First-principles data

According to PBEsol ΔSCF on r2SCAN geometries, an O atom (bonded to 2 Hf at 1.90 to 1.97 Å with an angle of 132°; 2.3 Å from the defect's centre; 2.3 Å into the amorphous HfO2 from the electrode's outer plane) at a Ti vacancy (in the electrode's outer plane) in a stack of TiN(001)/a-HfO2/TiN(001) stack (remark: atoms' shifts narrowly missed their lab check; one small model of the interface; the stack has a lower, rebuilt form; the shift's zero is unsure by a few tenths of an eV) has a shift in the oxygen 1s core-electron binding energy from its mean between 3 and 5.5 Å from the metal in defect-free amorphous HfO2 of -1.27 eV, an O 1s binding-energy shift excluding final-state screening, referenced to the average 3 to 5.5 Å from the metal in amorphous HfO2 without the defect of -1.29 eV and a screening part of the O 1s XPS chemical shift, measured from the mean line position 3–5.5 Å away from the metal in amorphous HfO2 with the defect absent of 0.02 eV. At the HSE06-D3(BJ) on r2SCAN+rVV10 geometries level, a single F atom on free-standing graphene with a 5-7-7-5 (Stone-Wales) defect (remark: r2SCAN+rVV10 missed the one such barrier measured; bonds of the sheet break open; the atom probably desorbs more easily than it passes; partly strain, at r2SCAN+rVV10's lattice constant) shows an Ea for sheet penetration from the landing site of 5.70 eV. According to PBE0-D3(BJ) on r2SCAN+rVV10 geometries, the reaction Si-C + CH3OH → Si-OCH3 + H-C of one molecule with one Si-C bond in a-SiOCN (11 at.% H, Si40O40N18C10H14 supercell) (attack at the Si of one SiO1C3 unit, 1.84 Å bond taken as typical, leaving C attached to 2 H and 2 Si at 105°, 109° and 114° to this bond) (remark: not checked against measurements; the glass is a bond-switching model) has a ΔE(free molecule + empty glass → pre-reaction complex) of -0.80 eV. According to optB88-vdW//rev-vdW-DF2, CH3CH(CH3)OH(ad) → CH3CH(CH2)OH(ad) + H(ad) on Cp/Ir(111) (Cp precoverage 1.9 × 10¹⁴ cm⁻²) (A = 1.61 nm²) (remark: the same calculation in rev-vdW-DF2 missed its lab check on clean surfaces' barriers; the layer has a lower arrangement that the search missed; it binds differently on the clean surface; the clean surface's cell may differ in width) has a change in transition-state energy from the clean surface, with both energies relative to the gas of 0.24 eV. According to r2SCAN on HSE06 geometries, a pair made of a N-for-O substitution and a Ta-for-Hf substitution in hafnium zirconate (HfZrO4) (Pc, #7) (polar orthorhombic phase, Hf and Zr in alternate (001) planes, charge +1, spin 1/2, on the O site with 2 Hf and 1 Zr at a mean 2.11 Å, about C1 symmetry, nucleus: O with 1 Ta at 2.07 Å, 1 Hf at 2.08 Å and 1 Zr at 2.20 Å, 2.64 Å from the atom with the most spin) (remark: this charge is never the stable one; in a test radical the isotropic part was over 25% off the all-electron value) has a ¹⁷O isotropic hyperfine coupling constant of -9.73 MHz and an A_dip(¹⁷O) (A∥ = A_iso + 2A_dip) of -7.32 MHz. According to harmonic transition-state theory on rev-vdW-DF2, the reaction AlH(N(CH3)2)2* → AlH(N(CH3)2)* + N(CH3)2* on Al/Cu-terminated θ-CuAl2(101) (remark: this method missed its lab check on barriers) has a 200 °C forward rate constant, log10(k/s⁻¹) of 8.4, a 300 °C forward rate constant, log10(k/s⁻¹) of 9.4, a 400 °C forward rate constant, log10(k/s⁻¹) of 10.1, a log10(k_rev/s⁻¹) at 300 °C, per site at unit coverages of 9.6 and a log10 of the reactive sticking probability at 300 °C of 0.0. At the LAK on r2SCAN geometries level, a Zn atom (bonded to 4 O; 3.75 Å from the defect) at an O vacancy holding one H (charge -1; as H on metal; the missing O was bonded to 3 In and 1 Zn; nearest metals In at 1.8 Å, In at 2.2 Å, Zn at 2.2 Å, In at 2.3 Å and Zn at 3.7 Å) in a-In–Ga–Zn–O with cation ratio In:Ga:Zn = 2:1:2 (remark: such values missed their lab check; a learned potential made the glass; it may ionize in a larger cell; metals trap two of the electrons, and in HSE06 such forms are almost never as stable as charge +1) shows a ⁶⁷Zn quadrupolar coupling constant C_Q of -21.7 MHz. At the harmonic transition-state theory on RPBE//rev-vdW-DF2 level, the reaction Ru(Me-amd)2(CO)2* → Ru(CH3NC(CH3)NCH2)(Me-amd)(CO)2* + H* on Ru(10-15) precovered with 5.9 NH per nm² (1.69 nm² cell, Me-amd: N,N'-dimethylacetamidinate) (remark: the layer rearranges into a higher form than its reference, and a lower one may exist; the search may have missed a lower arrangement of the layer; may be too fast, as any rise to the separated fragments isn't counted; the reactant is unbound in this method, so this means little) shows a 200 °C forward rate constant, log10(k/s⁻¹) of 7.7, a 300 °C forward rate constant, log10(k/s⁻¹) of 8.8 and a 400 °C forward rate constant, log10(k/s⁻¹) of 9.5. According to r2SCAN-D4//ωB97X-D3(BJ), the reactant complex of the gas-phase abstraction Sc(MeCp)3 + OH → Sc(cyclo[C(CH2)CHCHCHCH])(MeCp)2 + H2O (2S+1 = 2) (remark: not checked against measurements) has a H(298 K) − ΣH(free reactants, 298 K) of -252.2 kJ mol⁻¹. At the r2SCAN meta-GGA level, a pair made of an Y-for-Al substitution and the N self-interstitial in aluminium nitride (AlN) (q = +3) (remark: such values missed their lab check; an unsure alignment) shows an initial-state N 1s core-level binding-energy shift relative to the perfect crystal (single atom 3.1 Å from the defect center, lower value of the 2 inequivalent sites at that distance) of 0.80 eV, an initial-state chemical shift of the nitrogen 1s binding energy, referenced to the perfect lattice, for the atom with the higher value of 2 distinct kinds lying 3.1 Å from the centre of the defect of 0.88 eV, a N 1s binding energy shift relative to defect-free bulk in the initial-state approximation (single atom 3.6 Å from the defect centre) of 1.31 eV and a N 1s binding energy shift relative to defect-free bulk in the initial-state approximation (single atom 4.8 Å from the defect centre) of 2.24 eV. According to PBEsol on r2SCAN geometries, In migration by the vacancy mechanism in TiC (Fm-3m) (on C's site, paired with a vacancy of C) (remark: the same calculation in r2SCAN missed its lab check) has an extrinsic diffusion activation energy (fixed vacancy concentration) of 2.95 eV. According to r2SCAN meta-GGA, N-substituted Si3Ge (P-4m2, 0.521% of Si atoms replaced, dopant density 1.9×10²⁰ cm⁻³) (ordered alloy, periodic neutral doping, site next to 4 Si atoms, host r2SCAN lattice, single mirror plane at the site, without spin-orbit coupling) (remark: not checked against measurements) has a magnetic moment per dopant atom of 1 Bohr magnetons, a N magnetic moment of 0.05 Bohr magnetons and a magnetic moment on the nearest neighbors of N of 0.23 Bohr magnetons. According to HSE06 hybrid DFT, a N-for-O substitution in zircon-type hafnium(IV) silicate (net spin moment: 0 μB for charge +1, 1 μB for charge 0) (remark: one charge is never the lowest (negative U); the same atoms are lower as another defect; the spin is unsure; a lower electronic state was found; such energies were too low in their lab check) has an Eem for electron capture at q = +1 (vertical, if radiative) of 0.93 eV and an E_opt (vertical), hole photoionization to the valence band from charge +1 of 6.31 eV. At the DD-PBE0 on HSE06 geometries level, a pair made of a C-for-O substitution and a Mg-for-Al substitution in corundum (aluminum(III) oxide) (charge -1, spin 1, about C1 symmetry, nucleus: C with 3 Al at 1.90 to 2.07 Å and 1 Mg at 2.20 Å, part of the defect and with the most spin) shows an isotropic ¹³C hyperfine coupling constant of 21.9 MHz, an axial component b of the carbon-13 hyperfine tensor (A∥ = a + 2b) of -35.7 MHz and a local spin population from Voronoi analysis of 1.490 electrons. At the HSE06 on r2SCAN geometries level, a Ga atom (bonded to 5 O; 3.35 Å from the defect) at interstitial H (charge -1; as a hydroxyl; nearest metals Ga at 2.4 Å, Zn at 2.4 Å, Zn at 2.5 Å, Ga at 3.0 Å and Ga at 3.4 Å) in amorphous gallium zinc oxide with an atomic Ga:Zn ratio of 2:1 (remark: such values missed their lab check; a learned potential made the glass; metals trap two of the electrons; includes a lasting rearrangement of the glass; the sign means little, as η is near 1) shows a C_Q(⁷¹Ga) of 20.9 MHz. According to rev-vdW-DF2, the reaction Al(N(CH3)2)F2* → AlF2* + N(CH3)2* on Al-terminated D023-ZrAl3(110) (remark: this method missed its lab check) has an energy barrier for the surface reaction from the adsorbed initial state of 0.84 eV and an Ea,app (from the gas-phase reactant) of -1.82 eV. According to PBEsol on HSE06 geometries, Ti on Ga's site in zinc-blende GaAs (F-43m) (charge -1, spin 1, about Td symmetry) has a total spin-up minus spin-down population of the As atoms of 0.26 electrons, a total spin-up minus spin-down population of the Ga atoms of 0.26 electrons and a total spin-up minus spin-down population of the Ti atoms of 1.48 electrons. According to rev-vdW-DF2, the band of the rock of CH3 bonded to Al (2 modes per cell) at the reacting site after the step SiMe3* → SiMe2* + Me* (earlier: SiMe3(NMe2) dissociates at its bond to NMe2) on clean Al(111) surface (simulation cell of 1.1 nm²) (remark: such values missed their lab check in r2SCAN+rVV10; the product may have lower forms) has an intensity-weighted ⟨ν̃_harm⟩ of 640 cm⁻¹. According to LAK on r2SCAN geometries, an O atom (bonded to 1 In and 3 Ga; 3.25 Å from the defect) at an O vacancy with one H 3.5 Å away (charge -1; as H on metal; the missing O was bonded to 1 In and 2 Ga; the metals nearest to the vacant site are In at 1.5 Å, Ga at 1.7 Å, In at 2.6 Å, Ga at 2.9 Å and Ga at 3.2 Å) in amorphous In-Ga-Zn oxide (In:Ga:Zn = 1:2:1) (remark: such values missed their lab check; a learned potential made the glass; metals trap two of the electrons, and in HSE06 such forms are almost never as stable as charge +1) has a ¹⁷O quadrupolar coupling constant C_Q of 2.87 MHz. According to r2SCAN on HSE06 geometries, Al on Ge's site next to Si on Ge's site in α-quartz GeO2 (P3121) (charge 0, spin 1/2, about C1 symmetry, nucleus: O with 1 Ge at 1.82 Å and 1 Al at 1.87 Å, with the most spin) (remark: HSE06, which gave the structure, may spread the hole too far; in a test radical the isotropic part was over 25% off the all-electron value) has a ¹⁷O isotropic hyperfine coupling constant of -79.5 MHz and an A_dip(¹⁷O) (A∥ = A_iso + 2A_dip) of -103 MHz. According to r2SCAN+rVV10, the etch step (*Ge)(*GeF)2GeF + HF(g) → (*GeF)2GeF2 + *GeH (HF breaking the Ge-Ge back bond) on F/Ge(110) at a coverage of one F on every top-layer Ge atom (in-plane cell area of 1.36 nm²) (remark: this method missed its lab check on barriers) has an E(TS) − E(adsorbed reactants) of 1.29 eV, a ΔE‡ measured from the separated reactants of 0.87 eV, an activation energy of the reverse reaction of 0.96 eV and a largest energy rise from any state to a later one on the reaction profile (overall barrier) of 1.29 eV. At the HSE06 hybrid DFT level, a P-for-Se substitution in zinc monoselenide (ZnSe) (most stable geometry for each charge state) (remark: not checked against measurements) shows an ε(0/-1) − E_VBM at ΔV/V = -1.5% (hydrostatic) of 0.350 eV, an Ev-referenced 0/-1 charge-state transition energy at -2% biaxial strain in the (001) plane, most favourable orientation of 0.347 eV and a thermodynamic transition level (0/-1) relative to the valence band maximum, uniaxial stress along [110] giving -1% strain, energetically preferred orientation of 0.342 eV. According to r2SCAN+rVV10, orthorhombic (oIII, Pca2_1) ZrO2 with 1.56% of its oxygen sites left vacant without charge compensation (Zr32O63 supercell of a (111) film at -2% biaxial strain, uniform switching path through the tetragonal structure) has a mean distance moved by the anions relative to the cations of 0.627 Å and a Z* of an anion averaged over its travel of -1.98 e. At the DD-RSH-CAM level, Fe in an interstitial position in zincblende cadmium monosulfide (F-43m, #216) (remark: a lower state may be missing; a charge may not be stable; this method missed its lab check on levels) shows a zero-phonon line for electron capture in charge state +3 of 2.45 eV, a dFC (electron capture, initial charge state +3) of 0.54 eV, a mean phonon energy ħω for electron capture at q = +3 of 33 meV, a lower-bound estimate of the Huang–Rhys parameter S for electron trapping in charge state +3 of 16.5, a classical CC-diagram barrier to nonradiative electron trapping by a defect of charge +3 of 1.70 eV and a luminescence peak if a centre of charge +3 captures an electron radiatively of 1.91 eV. According to r2SCAN with a full core hole, an O atom (neighbours Ga at 1.82 Å (which has 4 O), In at 2.04 Å (5 O), In at 2.19 Å (6 O)) in amorphous indium gallium oxide with an atomic In:Ga ratio of 2:1 (melt-quench model no. 4, without defects, 1 eV smearing, energy calibration from the experimental ZnO peak position) (remark: not checked against measurements; a learned potential made the glass) has an absolute height of the 1st of 4 peaks in the oxygen K-edge absorption spectrum of 1.08 Mb, a X-ray absorption cross-section σ at the 2nd of 4 O K-edge peaks of 0.86 Mb, an O K-edge XAS peak height (absolute cross section, 3rd of 4 peaks) of 0.77 Mb and an O K-edge NEXAFS peak height (absolute cross section, 4th of 4 peaks) of 0.33 Mb. At the B3LYP-D4/C-PCM level, the first intermediate in the aqueous cleavage of the Si-Si bond of Si(SiH3)(OH)2-SiH3 (a cluster model of silicon) by F⁻ (no further explicit waters, etchant at 1 mol/L, associative path; at this point: adduct) shows a Si–Si(leaving group) distance of 2.378 Å, a new Si–F bond length of 1.794 Å and a bond angle between the newly attached and departing groups of 86 deg. According to PBEsol + Landauer transport, substitutional Ni on Al sites at the Σ3 (111)[1-10] STGB in CsCl-structured RuAl (areal solute density 6.49 atoms/nm²) (remark: the same calculation in r2SCAN missed its lab check on pure metals' clean boundaries; the functionals differ widely on the added resistance; the functionals differ on the solute's moment; may not be converged; its magnetic state is unsure) has a RA_↑ of 3.52 fΩ m² and a spin-down resistance-area product of 3.52 fΩ m². At the PBE0-D3(BJ)/SMD//B3LYP-D4 level, the aqueous cleavage of the Si-O bond of SiF3-OSiF3 (a cluster model of SiO2) by HF2⁻ (3 further explicit waters, etchant at 1 mol/L, associative path) (remark: this method missed its lab check; no saddle was found, so a constrained structure stands in for it) shows a G(TS1) − G(separated reactants) for Si–F formation at 25 °C of 30.2 kJ mol⁻¹. At the r2SCAN on r2SCAN+rVV10 geometries level, a surface Zn atom (bonded to 3 O, and to F of the adsorbate; 2.6 Å below the adsorbate-free surface's top heavy atom) beside reacted HF (split into F (on Zn) and H (on O)) on wurtzite ZnO(10-10) face after fluorination to 11.9 F atoms per nm² (adsorbed at an areal density of 0.75/nm²) (remark: the surface is metastable, as it has a lower form; other products may be lower) shows a Bader effective charge of zinc in the ground state of 1.29 e and a q_Bader(Zn) with the core hole (hole charge included) of 1.89 e. According to rev-vdW-DF2, the reaction Si(CH3)2(CHCH2)* → Si(CH3)(CHCH2)* + CH3* on Al/Cu-terminated η2-CuAl(001) (axes b < c < a) (remark: this method missed its lab check; the saddle has no imaginary mode on a rigid slab; the surface itself rearranges) has an energy barrier for the surface reaction from the adsorbed initial state of 1.15 eV. According to HSE06 on r2SCAN geometries, an In atom (bonded to 5 O and 1 H; to 5 O without the defect; 2.34 Å from the defect) at an O vacancy with one H 2.4 Å away (charge -1; as H on metal; the missing O was bonded to 2 In, 1 Ga and 1 Zn; the metals nearest to the vacant site are In at 1.5 Å, In at 1.8 Å, Zn at 2.6 Å, Ga at 2.9 Å and Zn at 3.7 Å) in a-In–Ga–Zn–O with cation ratio In:Ga:Zn = 5:1:3 (remark: such values missed their lab check, which had only other elements; a learned potential made the glass; it may ionize in a larger cell; metals trap two of the electrons, and in HSE06 such forms are almost never as stable as charge +1; the sign means little, as η is near 1) has a quadrupole coupling constant C_Q of ¹¹⁵In of 136 MHz. At the r2SCAN molecular dynamics level, the recoil ejection of Si(NH3) from the surface of β-Si3N4(0001) functionalized with 6.0 NH2 and 6.0 NH per nm² and then modified by adding 0.7 HCl per nm² (33.18 eV recoil of Si(NH3) as a whole along the outward surface normal, 3 Si-N bonds to the surface, Si 2.70 Å below the highest atom, 1.50 nm² cell, 0 K, single trajectory, departing fragment = kicked atoms plus any ligands still attached, minus any atoms that broke away) shows a sum of the atomic-sphere magnetic moments of the departing fragment at 38.03 fs of 0.18 Bohr magnetons, a sum of the atomic-sphere magnetic moments of the departing fragment at 45.33 fs of 0.30 Bohr magnetons, a sum of the atomic-sphere magnetic moments of the departing fragment at 69.95 fs of 0.50 Bohr magnetons, a sum of the atomic-sphere magnetic moments of the departing fragment at 84.3 fs of 0.52 Bohr magnetons and a sum of the atomic-sphere magnetic moments of the departing fragment at 97.09 fs of 0.53 Bohr magnetons.